Compound, System, Theory, Remark, Result
the gas-phase dissociation c-C5F8⁺ → C5F7⁺ (SMILES F[C]1C(F)=C(F)C(F)(F)C1(F)F) + F, parent molecule: octafluorocyclopentene, ωB97M-V//ωB97X-D3(BJ), not checked against measurements, energy change on dissociation at 0 K 2.19 eV
α-GaN, "interstitial F, charge 0, spin 1/2, about Cs symmetry, nucleus: F with 1 Ga at 1.87 Å and 1 N at 2.14 Å, part of the defect, 2.14 Å from the atom with the most spin", r2SCAN on HSE06 geometries, this charge is never the stable one, net unpaired spin inside the atomic Voronoi polyhedron 0.077 electrons